InS in C2/m by LDA -> calculated Eg 0.61 eV [experimental value: InS (β, orthorhombic, Pnnm): band gap = 2.07 eV (indirect)]